When benzaldehyde adsorbed on hydroxylated α-Al2O3(0001), with 15.3 bridging OH per nm² (coverage 0.73 per nm², intact) is calculated with r2SCAN+rVV10 (remark: not checked against measurements), the Ead (negative values indicate attraction to the surface) is -0.86 eV.